First-principles data

crystal; symmetry; method; result
Tl3VCl7; Cm; r2SCAN+U+rVV10 shifted to the HSE06 gap; "calculated onset above band gap 0.05 eV; onset of direct absorption at 10 per μm 1.34 eV; direct absorption at 589 nm 9.0 per μm; efficiency of an ideal solar cell 0.5 μm thick by direct absorption 31.6 %"
ScZn11Al; C2/m; r2SCAN; "electrons per atom (filled shells, Sc 3d) 2.4; band centre from the Fermi level (filled shells, Sc 3d) -1.72 eV; electrons per atom (filled shells, Zn 3d) 10; band centre from the Fermi level (filled shells, Zn 3d) -8.03 eV; electrons per atom (filled shells, Al 3p) 3.6; band centre from the Fermi level (filled shells, Al 3p) -4.40 eV"
Ca2InPd2; Cmmm; r2SCAN; "colour CIELAB (L*) 80; colour CIELAB (a*) 0.00; colour CIELAB (b*) 6; colour CIELAB (C*) 6"
La3AuSnS7; P63; HSE06; calculated band gap 2.8 eV
Fe19P12Sc4Ta; Pm; r2SCAN; net spin moment (with spin-orbit coupling) 3.78 μB per formula unit
C30H15IN9; P1; r2SCAN+rVV10; "electron mass (at 4° from a) 3.1 m_e; electron mass (at 11° from the normal to the ac plane) 16 m_e"
CaCdLi2Sb2; Pmc2_1; r2SCAN; "mean Bader basin volume (Li) 4.4 Å³; mean Bader basin volume (Ca) 15.2 Å³; mean Bader basin volume (Cd) 25.1 Å³; mean Bader basin volume (Sb) 49.6 Å³"
Cu15Pd2Sr2; R-3m; r2SCAN; "electrons per atom (filled shells, Pd 4d) 9.6; band centre from the Fermi level (filled shells, Pd 4d) -2.91 eV; electrons per atom (filled shells, Cu 3d) 9.8; band centre from the Fermi level (filled shells, Cu 3d) -2.93 eV"
Cu(C3H4O3N)2·2H2O; P-1; r2SCAN+rVV10; magnetisation 0.047 T
NiCu2Au; I4/mmm; r2SCAN; states at the Fermi level 0.48 per eV per atom
C18H33N3O5; P1; r2SCAN+rVV10; "elastic constant (C24) 0.3 GPa; elastic constant (C25) -1.2 GPa; elastic constant (C26) 0.3 GPa; elastic constant (C34) 1.1 GPa; elastic constant (C35) -2.0 GPa; elastic constant (C36) -1.4 GPa"
AuNi2Pt9; P4/mmm; r2SCAN; states at the Fermi level 1.21 per eV per atom